vdW-DF3-opt1 predicts that a (010)-oriented surface of Al₃CuY₂ (Cm, No. 8) (11.1-Å-thick slab) has a work function of 3.99 eV.
HSE06 hybrid DFT gives the neutral point defect V_Ag in In₄AgNi (P4/mmm, No. 123) (supercell of 24 atoms) a density of states within about 0.4 eV of the Fermi level of 0.365 states/eV per atom.
r2SCAN meta-GGA gives the (101) surface of Sr2SbBr (I41/amd) (11.6 Å film) a surface energy of 0.41 J/m2.
MACE-MPA-0 (machine-learned potential) gives TiTe4 (P4/mcc) a volume of 29.8 Å³/atom.
Experiment gives LiC6 (P6/mmm) a band gap of 0 eV (a metal, no gap). DFT (PBEsol) gives LiC6 (P6/mmm) a theoretical band gap of 0.00 eV.
WC predicts that HfNi4 (I4/m) has a density of states within about 0.4 eV of the Fermi level of 1.133 states/eV per atom.
HSE06 hybrid DFT gives the point defect Sb_Sn in SnZn₂Se₄ (I4̄2m, No. 121) (1 out of 5) a substitution energy of 1.54 eV.
DFT (PBEsol) predicts that a neutral H vacancy in TbC3O6H3 (R3m) (26-atom cell) has a density of states within about 0.4 eV of the Fermi level of 0.475 states/eV per atom, a spin polarisation near the Fermi level of -99.99 %, a net spin moment of the cell of 11 μB and a largest spin moment on one atom of 5.816 μB.
r2SCAN meta-GGA gives InMg₂Rh₃ (P4/mmm, No. 123) a lattice constant a of 3.137 Å, a lattice constant c of 9.347 Å, a density of 8.525 g/cm³, a mean distance to the nearest neighbour of 2.702 Å and a mean distance from In to its 8 nearest neighbours of 2.736 Å.
r2SCAN meta-GGA predicts that Zn substituting for Cu (site 4 of 5) in Pt6Cu5 (P1) (1 in 15) has a lattice constant a of 4.681 Å, a lattice constant b of 6.003 Å, a lattice constant c of 6.019 Å, a mean distance from the doped site to its 12 nearest neighbours of 2.691 Å and a change in volume per atom of 0.359 %.
r2SCAN meta-GGA predicts that Ba substituting for La in CsRbLa2O4 (P-6m2) (1 in 8) has a lattice constant a of 3.773 Å, a lattice constant c of 13.44 Å, a mean distance from the doped site to its 6 nearest neighbours of 2.634 Å and a change in volume per atom of 1.315 %.
OFR2 predicts that In₂Pt₁₈TiHf₃ (I4mm, No. 107) (remark: doubtful: it includes the strain energy of another functional's geometry) has an energy of mixing from Ti2Pt9In and Hf2Pt9In in the P4/mmm structure of 2.705 meV/atom.